Calculations on Au3Ta (P4/mmm) with r2SCAN yield a G-modulus of 41.7 GPa, a Young's modulus (Y) of 116 GPa, a Poisson's coefficient ν of 0.39, a D_calc of 18.4 g/cm3, a bulk modulus B of 173 GPa and a universal elastic anisotropy (A_U) of 0.59.